Computed values

The Mg-B pair (MgSi–BC) in 4H-SiC (on the quasi-cubic site of C and the quasi-cubic site of Si, net spin 1 μB at charge +2 and 2 μB at charge +1) was studied in HISS (remark: it has rearranged away from the named sites; one charge is never the lowest (negative U); the same atoms are lower as another defect; such values missed their lab check), where its emission width at 0 K (electron capture at charge +2) equals 0.39 eV and its emission width at 0 K (hole capture at charge +1) equals 0.35 eV.